First-principles data

- surface-hydroxylated m-HfO2(-111) (2.3 OH_t and 2.3 OH_br per nm²), surface Hf atom (bonded to 6 O, and to F of the adsorbate; 1.7 Å below the adsorbate-free surface's top heavy atom; Hf-O 2.12 to 2.26 Å, Hf-adsorbate F 1.97 Å; one of 2 alike) beside reacted NF3 (split into FN (on O) and 2 × F (on Hf)), areal coverage of 0.76 per square nanometer: HSE06 ΔSCF on r2SCAN+rVV10 geometries (remark: its lab check passed, but had no case like this; other products may be lower; less sure for a transition metal in a compound) core-level Hf 4f7/2 binding-energy shift (relative to the substrate's own line) 0.04 eV